First-principles data

[LAK on r2SCAN geometries] a-InGaZnO (In:Ga:Zn = 2:1:3), Ga atom (bonded to 4 O; 3.29 Å from the defect) at interstitial H (charge -1; as a hydroxyl; nearest metals Zn at 2.4 Å, Ga at 2.4 Å, Zn at 2.4 Å, Zn at 2.7 Å and Ga at 3.1 Å) (remark: such values missed their lab check; a learned potential made the glass; it may ionize in a larger cell; metals trap two of the electrons, and in HSE06 such forms are almost never as stable as charge +1; the sign means little, as η is near 1): C_Q(⁷¹Ga) = 7.5 MHz
[DFT (PBEsol)] layered hexagonal (held flat) ZnS with Cd on 4.17% of the cation sites, stress-free, one quasi-random Zn46Cd2S48 cell (remark: not checked against measurements): lattice constant a = 3.960 angstrom, lattice constant c = 5.698 angstrom